Calculated properties

* CoNi2Sb (space group P4/mmm, tetragonal): GGA-PBEsol single-crystal elastic constant C33 313.6 GPa, single-crystal elastic constant C44 103.6 GPa, Poisson's ratio (Voigt–Reuss–Hill average) 0.299
* Ti4RhCo (110) surface (space group P4/mmm, tetragonal), 8.5 Å thick: r2SCAN meta-GGA average nearest-neighbour interatomic distance 2.523 Å, geometric slab thickness excluding atomic radii 6.399 Å, minimum distance between any two atoms 2.455 Å
* CoPtPdCu (space group P4mm), Ni substituting for Co, 1 in 8: r²SCAN+rVV10 (remark: doubtful) total magnetic moment per cell 20.44 μB
* CsRbAuP (space group Ama2): HSE06 hybrid DFT theoretical largest eigenvalue gap in the neighborhood of the Fermi level 1.525 eV, theoretical occupied-unoccupied gap 1.525 eV